Calculated properties

Compound & Space group & Method & Mean distance from Ga to its 14 nearest neighbours [Å] \\
\hline
orthorhombic Ti4Fe2Ir4Pd2Zn3Ga & Fmm2, #42 & r²SCAN & 2.786 \\
orthorhombic Ti2FeIr2PdZnGa & I212121, #24 & r²SCAN & 2.801 \\